First-principles data

Si substituting for P (next to 4 Al) in InGaAl2P4 in P3m1 (25% Si) was studied in r2SCAN+D3(BJ) (remark: doubtful), where its net spin moment of the cell equals 0.306 μB and its largest spin moment on one atom equals 0.086 μB.
N on the O site (3-fold site) in M'-yttrium tantalate (12.5% N) was studied in r2SCAN meta-GGA, where its net spin moment of the cell equals 1 μB and its largest spin moment on one atom equals 0.595 μB.